DFT results

Formula	Space group	Functional	Result
orthorhombic W2O3Cl4	Pnnm	r2SCAN+rVV10	cell volume per atom 20 Å3/atom
tetragonal Sr4FeRuO8	P4/mmm	r²SCAN	formation energy from the elements -2.4 eV/atom
trigonal Li2SnF6	P-31m	r2SCAN+rVV10	mass per unit volume 4.36 g/cm³; ΔE vs. competing phases -82 meV atom⁻¹; cohesive energy per atom 4.37 eV/atom
Nowotny–Juza LiZnP	-	mBJ	calculated minimum direct gap minus fundamental gap with the modified Becke–Johnson potential 0.50 eV
benitoite-type BaTiGe3O9	-	r2SCAN+rVV10	net spin moment 0.0 μ_B/atom
rhombohedral Gd2SiO	R-3m	r²SCAN	net spin moment 0.0 μ_B/atom
rhombohedral ZnNi3O4	R-3m	r²SCAN	mass per unit volume 6.89 g/cm³; ΔE vs. competing phases 34 meV atom⁻¹; cohesive energy per atom 4.60 eV/atom
monoclinic AgCu(SeO3)2	P21/m	r²SCAN	formation energy from the elements -0.7 eV/atom
rhombohedral Ba2ZnWO6	R-3m	r²SCAN	formation energy from the elements -2.7 eV/atom
LuAuSe2	P2/c	HSE06	calculated bandgap 1.9 eV
CeNbO4	C2/c	r²SCAN	shear elastic modulus 48 GPa; Young's modulus 126 GPa
monoclinic Na3Mn2Cl8	C2/c	a test of r2SCAN+U's magnetic order (no splitting calculated)	mean altermagnetic spin-splitting energy calculated with the HSE06 hybrid functional 0.000 eV